- reaction NiCp(NO)* → Ni(cyclo[CCHCHCHCH])(NO)* + H* on Si-terminated NiSi2(111) precovered with 15.6 Ni per nm², lateral cell area: 1.15 nm²: r²SCAN+rVV10//rev-vdW-DF2 (remark: the same calculation in rev-vdW-DF2 missed its lab check on clean surfaces' barriers; it binds differently on the clean surface) energy of the transition state less that on the clean surface, both relative to the gas -1.89 eV
- dissociation of adsorbed MoF6 into adsorbed MoF5 and F on the I-covered, Si-terminated Mo3Si(110) surface (5.2 I nm⁻²), lateral cell area: 1.35 nm²: RPBE//rev-vdW-DF2 (remark: it binds differently on the clean surface) energy of the transition state less that on the clean surface, both relative to the gas 0.01 eV